First-principles data

## low-density non-crystalline InGaZnO4 (mass density 4.75 g/cm³), O atom (neighbours Ga at 1.83 Å (which has 4 O), Zn at 1.90 Å (3 O), In at 2.10 Å (5 O); 2.88 Å from the defect) at an O vacancy (charge +2; the missing O was bonded to 2 Ga and 1 Zn; nearest metals Ga at 2.5 Å, Ga at 2.9 Å, Zn at 3.0 Å, Ga at 3.6 Å and In at 3.8 Å)
HSE06 on r²SCAN geometries results
remark: such values missed their lab check; a learned potential made the glass
¹⁷O quadrupole coupling C_Q (eQV_zz/h): 6.30 MHz
asymmetry parameter η of the electric field gradient tensor: 0.53